ZrHfTi2Si4 (space group Pmmm, orthorhombic) / r2SCAN meta-GGA / formation enthalpy -0.48 eV per atom
TaSbSe5 (space group Cmcm, orthorhombic) / MACE-MPA-0 (machine-learned potential) (remark: without LO-TO splitting) / highest optical phonon frequency at Γ 262 cm-1
ZrTaSi2 (space group P21/m), -1.6% uniaxial strain along [001] / DFT (PBEsol) / cell parameter a 5.145 Å / lattice constant b 3.792 Å / c-axis length 6.547 Å / density ρ 8.540 g/cm^3 / mean nearest-neighbour distance 2.540 Å / d_min(Ta–first shell) 2.622 Å
Sn3GeS2Se6 (space group P-3m1, trigonal), under biaxial strain of +1.6% in the (0001) plane / PET-OMat-S+D3(BJ) (machine-learned potential) / strain energy 2.762 meV per atom / half-trace of the in-plane stress tensor (compression negative) 1.168 GPa
Al3NAs2 (space group I-4m2, tetragonal) / r2SCAN meta-GGA / elastic stiffness constant C33 127.5 GPa / elastic stiffness constant C44 67.50 GPa / Voigt-Reuss-Hill Poisson ratio ν_VRH 0.264 / H_V (empirical estimate) 8.526 GPa / longitudinal sound velocity v_l (polycrystalline) 6.786 km s⁻¹ / polycrystalline transverse sound velocity 3.842 km s⁻¹
tetragonal perovskite potassium niobate / r²SCAN+D3(BJ) / calculated E_g 2.01 eV
Mg4AlNbO8 (space group I-4), +2.25% shear strain between [001] and [100] / RPBE / calculated smallest direct gap 3.667 eV
WTaAl2 (space group P3m1, trigonal) / DFT (PBE) / mean atomic volume 16.6 Å^3/atom
MgCd2Se3 (space group I-4m2, tetragonal) / DFT-LDA / mean atomic volume 26.4 Å^3/atom
HfVSi2 (space group Pmmm) / optB88-vdW / calculated E_g 0.00 eV
Sc2Al2Sn (space group P4/mbm, tetragonal) / DFT (PBE) / mean density of states in a window of roughly ±0.2 eV centred on E_F 0.461 states/eV per atom
YLuAl2O6 (space group I-42m, tetragonal), at 5 GPa / r2SCAN meta-GGA (remark: without LO-TO splitting) / highest optical phonon frequency at Γ 833 cm-1
NaBiZr2O6 (space group R3, rhombohedral), under biaxial strain of -1% in the (10-10) plane / DFT (PBEsol) / mean atomic volume 13.3 Å^3/atom
InAl2As3 (space group P3m1) / DFT (PBE) / electron effective mass m* 0.07 mₑ
Co3Al (space group Pm-3m) / DFT (PBEsol) / magnetic moment per atom 0.94 Bohr magnetons per atom
InGaAl2Se6 (space group R3, rhombohedral) / MACE-MPA-0 (machine-learned potential) / formation enthalpy -0.58 eV per atom
tistarite (titanium(III) oxide) / DFT (PBE) (remark: doubtful) / mean density of states in a window of roughly ±0.2 eV centred on E_F 0.405 states/eV per atom
Mo3WSe8 (space group Pmm2), +0.75% biaxial strain in the (010) plane / r²SCAN+rVV10 / orientationally averaged effective hole mass (harmonic average) 0.804 mₑ
Pb2SSe, 2D form, in-plane uniaxial ε = +1%, ⊥ shortest lattice translation / PET-OMat-S (machine-learned potential) (remark: without LO-TO splitting) / highest optical phonon frequency at Γ 237 cm-1
NiPt (space group R-3m), +2% biaxial strain in the (0001) plane / DFT-LDA / magnetic moment per atom 0.49 Bohr magnetons per atom; vs measured: unstrained NiPt (disordered, Fm-3m): saturation moment per atom 0.25 μB (disordered, vibrating sample magnetometer)
KMoS2 (space group P-1, triclinic) / DFT (PBEsol) / electron effective mass m* 0.55 mₑ
zinc-blende SiGe (space group F-43m), -1% biaxial strain in the (001) plane / DFT-LDA / strain energy 2.070 meV per atom / half-trace of the in-plane stress tensor (compression negative) -1.623 GPa
MnFePtNi9 (space group P4mm, tetragonal) / SevenNet-0 (machine-learned potential) / mean atomic volume 11.4 Å^3/atom
zirconium silicate (ZrSiO4) (space group Cmmm, orthorhombic), at the lattice parameters of ZrGeO4 / PW91 / orientationally averaged effective hole mass (harmonic average) 1.712 mₑ